DFT results

Q: What does DFT-PBEsol give for ordered Sn0.4375Si0.5625 (space group No. 160) (-1.5% (0001) biaxial strain)?
A: The energy relative to the unstrained cell is 4.688 meV/atom and the mean in-plane stress, positive in tension is -1.891 GPa.

Q: What does DFT-r2SCAN give for O6Pb2TaZr (space group No. 123)?
A: The formation energy is -2.48 eV per atom.

Q: What does vdW-DF-cx give for MoNbSe2Te2 (space group No. 187) (under 1.5 GPa) (remark: doubtful: the average over energy may be far from the value at the Fermi level itself, and can even change the other way)?
A: The density of states within about 0.2 eV of the Fermi level is 0.799 states/eV per atom.

Q: What does DFT (LDA) give for Sc2GaAl3N6 (space group Cm) (+2% uniaxial strain along [001], other dimensions held)?
A: The calculated band gap is 3.05 eV.

Q: What does rSCAN give for ZrSiC2 (space group P-6m2) (remark: doubtful: it includes the strain energy of another functional's geometry)?
A: The formation energy is 0.38 eV per atom.

Q: What does rev-vdW-DF2 give for As4B7GaN4 (space group No. 25)?
A: The density of states within about 0.4 eV of the Fermi level is 0.049 states/eV per atom.

Q: What does PET-OMat-S (machine-learned potential) give for Ag5I2PS4 (space group No. 38) (+2% (001) biaxial strain, out-of-plane dimension fixed)?
A: The lowest optical phonon at the zone centre (negative if imaginary) is 13.31 cm⁻¹.

Task: estimate the HSE06@PBE result for AlO6SbSr2 (space group No. 225) (under 20 GPa).
Answer: calculated smallest direct gap 4.920 eV